First-principles data

* amorphous Al2O3 surface bearing 7.2 OH groups per nm², reaction AlMe3 → AlMe2* + Me* (AlMe3 = trimethylaluminium) at a full inhibitor layer of aniline (bound by aniline + OH* → C6H6N* + H2O; 4.5 per nm²), 1.11 nm² periodic slab model: optB88-vdW//r2SCAN+rVV10 (remark: not checked against measurements; in the adsorbed product the ligand only bridges to the surface; one patch of a glass that a learned potential made; the slab has a lower form) reaction energy to the adsorbed products, relative to the separated reactants 1.52 eV
* gas-phase reaction TeMe(tBu) → TeMe + tBu: a collision-limit estimate on r2SCAN-D4//PBE0-D3(BJ) (remark: not checked against measurements; spin-orbit coupling is treated only roughly) upper-limit estimate of log10(k∞ / s⁻¹) at T = 200 °C 0.5, upper-limit estimate of log10(k∞ / s⁻¹) at T = 300 °C 3.8, upper-limit estimate of log10(k∞ / s⁻¹) at T = 400 °C 6.1